{"compound": "Pd5Cu4", "space_group": "I4/mmm", "method": "r2SCAN+SOC", "remark": "doubtful: it includes the strain energy of another functional's geometry", "formation energy [eV/atom]": -0.1}
{"compound": "Ti3V3MoNi", "space_group": "R-3", "method": "SOGGA", "density of states within about 0.4 eV of the Fermi level [states/eV per atom]": 1.251}
{"compound": "Hg4MgSe2Te3", "space_group": "R3m", "method": "MACE-MPA-0 (machine-learned potential)", "elastic constant C44 [GPa]": 11.86, "Poisson's ratio (Hill average)": 0.327, "longitudinal speed of sound in a polycrystal [km/s]": 2.872, "transverse speed of sound in a polycrystal [km/s]": 1.455, "elastic Debye temperature [K]": 150.1}
{"compound": "TiTa15", "space_group": "Pm-3m", "method": "PET-OMat-S (machine-learned potential)", "longitudinal speed of sound in a polycrystal [km/s]": 3.776, "transverse speed of sound in a polycrystal [km/s]": 1.432, "elastic Debye temperature [K]": 184.0}
{"compound": "Fe2Co2Pd5Au3", "space_group": "Cm", "method": "DFT (PBEsol)", "density of states within about 0.4 eV of the Fermi level [states/eV per atom]": 0.868, "spin polarisation near the Fermi level [%]": -60.15, "largest spin moment on one atom [μB]": 3.114}
{"compound": "Sc2H2FBr3", "space_group": "P3m1", "method": "GW (G0W0 from r2SCAN)", "calculated band gap [eV]": 4.9}
{"compound": "Sc2SbAs", "space_group": "R-3m", "method": "r2SCAN meta-GGA", "density of states within about 0.2 eV of the Fermi level [states/eV per atom]": 0.151, "mean Fermi velocity [10⁵ m/s]": 6.640, "shear modulus (Hill average) [GPa]": 48.49, "Young's modulus (Hill average) [GPa]": 121.0, "elastic constant C11 [GPa]": 137.7, "elastic constant C12 [GPa]": 43.07}
{"compound": "GeSc2S4", "space_group": "Cmme", "method": "WC", "remark": "doubtful: it includes the strain energy of another functional's geometry", "energy relative to the I-4m2 order [meV/atom]": 5.933}